First-principles data

compound  system  method  remark  isotropic ⁷³Ge hyperfine constant [MHz]  ⁷³Ge dipolar hyperfine constant T (A∥ = a<sub>iso</sub> + 2T) [MHz]
germanium-I  Cu<sub>Ge</sub> defect, at the measured lattice, charge -1, spin 1, about C3v symmetry, nucleus: Ge with 4 Ge at 2.44 to 2.45 Å, 3.96 Å from the atom with the most spin, mean of 3 alike  hybrid DFT (HSE06)  the ground state is unsure; probably depends on the cell's size; sensitive to the k-mesh; the isotropic part lacks core polarization  -2.00  -0.56